Ba4Ti3O10 (Cmce), -1.2% uniaxial strain along [010]
functional: PBEsol
longest Ba bond length in the first coordination shell: 2.843 Å
mean strain normal to the load axis: 0.247 %

monoclinic ordered Ba₀.₅Sr₀.₅Ga₄ (C2/m, monoclinic), -2% uniaxial strain parallel to [100]
functional: PBE
longest Ba bond length in the first coordination shell: 3.548 Å
mean strain normal to the load axis: 0.589 %

monoclinic barium strontium titanium oxide (Ba₂SrTi₃O₉) (Cm, monoclinic), (001) biaxial strain, ε = +2.25%
functional: PBEsol
longest Ba bond length in the first coordination shell: 3.001 Å
ε_zz (z normal to the (001) plane): -1.624 %

monoclinic barium sulfide (BaS₂) (C2/c, monoclinic), (001) biaxial strain, ε = +1%
functional: PBEsol
longest Ba bond length in the first coordination shell: 3.220 Å
ε_zz (z normal to the (001) plane): -1.011 %

BaCo2CN (Fmmm), -1.5% biaxial strain in the (001) plane
functional: PBEsol
longest Ba bond length in the first coordination shell: 3.267 Å
ε_zz (z normal to the (001) plane): 1.075 %

orthorhombic barium phosphide (Ba₅P₄) (Pnma, orthorhombic), +0.8% uniaxial strain parallel to [001]
functional: PBEsol
longest Ba bond length in the first coordination shell: 4.008 Å
mean strain normal to the load axis: -0.203 %

monoclinic barium lanthanum niobium oxide (Ba₂LaNbO₆) (C2/m, monoclinic), (100) biaxial strain, ε = +2%
functional: PBE
longest Ba bond length in the first coordination shell: 2.890 Å
ε_zz (z normal to the (100) plane): -1.300 %

orthorhombic barium titanium tin oxide (Ba₃Ti₂SnO₉) (Cmmm, orthorhombic), -1.2% uniaxial strain parallel to [100]
functional: r2SCAN
longest Ba bond length in the first coordination shell: 2.906 Å
mean strain normal to the load axis: 0.283 %

BaSrPdO3 (Imm2)
functional: PBEsol
longest Ba bond length in the first coordination shell: 2.799 Å

orthorhombic InBa₂SbSe₅ (Cmc2₁, orthorhombic), (001) biaxial strain, ε = +1.5%
functional: LDA
longest Ba bond length in the first coordination shell: 3.523 Å
ε_zz (z normal to the (001) plane): -1.620 %

BaSrTi2O6 (Imm2), +0.75% biaxial strain in the (001) plane
functional: PBEsol
longest Ba bond length in the first coordination shell: 2.846 Å
ε_zz (z normal to the (001) plane): -0.406 %

BaPbZr2O6 (Pmm2), +1% uniaxial strain along [010]
functional: PBEsol
longest Ba bond length in the first coordination shell: 3.145 Å
mean strain normal to the load axis: -0.238 %

monoclinic BaSbCl (Cc, monoclinic), +0.5% uniaxial strain parallel to [010]
functional: PBE
longest Ba bond length in the first coordination shell: 3.799 Å
mean strain normal to the load axis: -0.173 %

orthorhombic ordered Ba₀.₈Ca₀.₂ZrO₃ (Cmmm, orthorhombic), +1% uniaxial strain parallel to [001]
functional: PBE
longest Ba bond length in the first coordination shell: 3.096 Å
mean strain normal to the load axis: -0.205 %

orthorhombic BaMnPbBi intermetallic (Imm2, orthorhombic), +1.2% uniaxial strain parallel to [001]
functional: PBE
longest Ba bond length in the first coordination shell: 4.093 Å
mean strain normal to the load axis: -0.399 %

orthorhombic BaZn₂ intermetallic (Imma, orthorhombic)
functional: PBE
longest Ba bond length in the first coordination shell: 4.562 Å

Ba2ZrTiO6 (Pmm2), -0.75% uniaxial strain along [001]
functional: r2SCAN
longest Ba bond length in the first coordination shell: 2.992 Å
mean strain normal to the load axis: 0.160 %

orthorhombic barium tin hafnium oxide (BaSnHf₂O₆) (Amm2, orthorhombic), +0.5% uniaxial strain parallel to [100]
functional: PBE
longest Ba bond length in the first coordination shell: 3.078 Å
mean strain normal to the load axis: -0.117 %

orthorhombic BaTeF₆ (Fdd2, orthorhombic)
functional: r2SCAN
longest Ba bond length in the first coordination shell: 3.119 Å

monoclinic ordered Ba₀.₅Sr₀.₅Si₂ (P2/m, monoclinic), (010) biaxial strain, ε = -0.75%
functional: PBEsol
longest Ba bond length in the first coordination shell: 3.248 Å
ε_zz (z normal to the (010) plane): 0.428 %

orthorhombic ordered Ba₀.₅Sr₀.₅ZrO₃ (Imm2, orthorhombic)
functional: PBEsol
longest Ba bond length in the first coordination shell: 3.226 Å

orthorhombic barium calcium niobium oxide (Ba₂CaNb₃O₉) (Cmmm, orthorhombic), +1% uniaxial strain parallel to [100]
functional: PBEsol
longest Ba bond length in the first coordination shell: 2.915 Å
mean strain normal to the load axis: -0.311 %

Ba2Sn3 (Immm), -0.8% biaxial strain in the (010) plane
functional: PBEsol
longest Ba bond length in the first coordination shell: 4.261 Å
ε_zz (z normal to the (010) plane): 0.687 %

orthorhombic barium aluminum silicide (Ba₃Al₂Si₂) (Immm, orthorhombic), (100) biaxial strain, ε = +1.5%
functional: r2SCAN
longest Ba bond length in the first coordination shell: 3.744 Å
ε_zz (z normal to the (100) plane): -0.478 %